DFT results

## rhombohedral Ni2H (nickel hydride) (R-3m), (11-20)-oriented surface, 5.1 Å slab
DFT (PBE) results
total magnetic moment per atom: 0.26 μB per atom

## NbSi3C4 (P3m1), neutral Si-on-Nb antisite, 32-atom cell, from the pure elements
vdW-DF-C09 results
remark: doubtful: it includes the strain energy of another functional's geometry
formation enthalpy: -0.89 eV